First-principles data

monoclinic HfO2 (P21/c), Mg on Hf's site next to Ti on Hf's site, charge -1, spin 1/2, about C1 symmetry, nucleus: Mg with 6 O at 2.09 to 2.28 Å, part of the defect, 2.16 Å from the atom with the most spin / hybrid DFT (HSE06) (remark: this charge is never the stable one; the isotropic part lacks core polarization) / isotropic ²⁵Mg hyperfine coupling a 2.20 MHz / axial ²⁵Mg hyperfine coupling b (A∥ = a + 2b) -0.26 MHz
rock-salt MgO, Hg atom occupying a Mg lattice site (Hg_Mg), charge +1, spin 1/2, about D4h symmetry, nucleus: Mg with 6 O at 2.06 to 2.14 Å, 3.03 Å from the atom with the most spin, mean of 4 alike / r²SCAN on HSE06 geometries (remark: the isotropic part lacks core polarization) / isotropic ²⁵Mg hyperfine coupling a 0.98 MHz / axial ²⁵Mg hyperfine coupling b (A∥ = a + 2b) 0.06 MHz